{"formula": "LaYAl2O6", "sg": "P4/mmm", "xc": "MACE-MPA-0 (machine-learned potential)", "remark": "without LO-TO splitting", "highest phonon wavenumber at q = 0 (without LO–TO splitting) [cm⁻¹]": 738}
{"formula": "CaAgAs", "sg": "P-62m", "case": "+1.6% equibiaxial strain in (0001), other strain components zero", "xc": "PBE+D3(BJ)", "remark": "without LO-TO splitting", "highest phonon wavenumber at q = 0 (without LO–TO splitting) [cm⁻¹]": 234}